Simulation summary

At the DFT-r2SCAN level, F1 In1 O3 Te1 [Pnma] shows an electronic permittivity by r2SCAN of 3.33.
At the DFT-r2SCAN level, the (11-21) surface of beta-V2N [P-31m] shows a work function of 4.33 eV.
According to r2SCAN+U, Cu2 Mn1 O4 Sn1 [P2/m] has a formation energy of -1.42 eV/atom.
At the PBE0, of the electrons alone, at long wavelengths level, Br1 F5 Sr1 [P-1] shows a birefringence of 0.193 and a refractive index of 1.462.
According to DFT-HSE06, CaGeO3 garnet has a theoretical least direct gap of 4.69 eV, a theoretical band gap with spin-orbit coupling of 4.62 eV, a density of 4.39 g/cm³ and an energy above competing phases of 12 meV/atom. Experimentally, CaGeO3 (I41/a) has a density of 4.44 g/cm³ (garnet).
According to DFT-r2SCAN, B4 Ir2 Os2 Sr1 Th1 [F222] has a formation energy of -0.64 eV/atom.
At the r2SCAN+rVV10 level, Al2 Ga2 In1 Sb5 [C2] shows a bulk modulus of 54 GPa.
At the r2SCAN+rVV10 level, Cr1 H2 O4 V1 [Pmn21] shows a bulk modulus of 143 GPa.